Computed values

HfPtCuZn in F-43m, on the lattice of TaPtCuZn / optB88-vdW / density of states N(E) averaged over approximately E_F ± 0.2 eV 0.541 states/eV per atom / average Fermi velocity 4.860 10⁵ m/s